HSE06 on r2SCAN geometries run on glassy InGaZnO₄, O atom (bonded to 1 In and 3 Zn; 2.56 Å from the defect) at an O vacancy (charge +2; the missing O was bonded to 3 In and 1 Zn; nearest metals In at 2.2 Å, Zn at 2.3 Å, In at 2.4 Å, In at 2.6 Å and Ga at 3.1 Å) (remark: such values missed their lab check; a learned potential made the glass) finished: ¹⁷O quadrupolar coupling constant C_Q = -2.31 MHz